C15H15ClCuN3 (space group Cmc21) by HSE06 -> theoretical direct gap Eg^dir 3.32 eV, theoretical SOC-corrected band gap 3.27 eV
Np1 O8 S2 Tl1 (space group C2/m, no. 12) by r2SCAN -> DOS effective mass md* of the conduction band 31 m0, effective density of states in the conduction band at 300 K 4.2e+21 per cm³, energy difference from the first conduction band to the next with the same spin 0.30 eV, exchange splitting between the conduction band minima of the two spin channels 0.77 eV, hole effective mass mp* 29 m0, density of states effective mass of holes 14 m0
C16H28N2O10PtS4 (space group P-1, no. 2) by r2SCAN+rVV10 -> electron effective mass me* at 9° from a 0.70 m0, me* at 19° from the (010) plane normal 2.4 m0
O2 S1 Sc2 (space group P-3m1, no. 164) by r2SCAN -> DOS effective mass md* of the conduction band 1.3 m0, effective density of states in the conduction band at 300 K 3.8e+19 per cm³, splitting between the lowest and second-lowest conduction bands 1.32 eV, hole effective mass mp* 0.83 m0, density of states effective mass of holes 2.7 m0, hole effective density of states (Nv) at 300 K 1.1e+20 per cm³
Ba3 In1 O9 Sn2 (space group P-3m1, no. 164) by r2SCAN -> Curie point 83 K, magnetic ordering temperature in the mean-field approximation 108 K, TCW 108 K, bandwidth of spin-wave excitations 498 meV
Be1 Hg1 S2 (space group Cm, no. 8) by r2SCAN -> shear modulus G 33.2 GPa, Young modulus 86.6 GPa, Poisson's coefficient ν 0.31, theoretical density 5.88 g/cm3, B 73.3 GPa, universal anisotropy index A^U 0.63
Ag2 Pt3 (space group I4/mmm, no. 139) by r2SCAN -> average net Bader charge per Pt atom -0.09 e, average net Bader charge per Ag atom 0.14 e
Ac1 O8 Pa1 Si2 (space group I-4m2, no. 119) by r2SCAN shifted to the HSE06 gap + spin-orbit coupling -> ordinary refractive index at 589 nm 1.91, index of refraction for c-polarized light (589 nm) 2.00
Co2 Cr1 Fe3 O24 P6 (space group R3, no. 146) by r2SCAN+U -> average net Bader charge per Co atom 1.54 e, average net Bader charge per Fe atom 2.07 e, average net Bader charge per Cr atom 2.22 e, average net Bader charge per P atom 3.90 e, average net Bader charge per O atom -1.45 e
Ba2 F2 Po1 (space group I4/mmm, no. 139) by r2SCAN+rVV10 -> theoretical electronic band gap 2.40 eV
C18H14O2S2 (space group P-1) by r2SCAN+rVV10 -> distance to the convex hull 237 meV/atom, crystal binding energy relative to isolated atoms 5.12 eV per atom, theoretical density 1.49 g/cm3
TiTaMoGa (space group P4mm) by r2SCAN -> average Bader volume per Ti atom 10.7 Å3, average Bader volume per Ta atom 16.4 Å3, average Bader volume per Mo atom 19.1 Å3, average Bader volume per Ga atom 18.2 Å3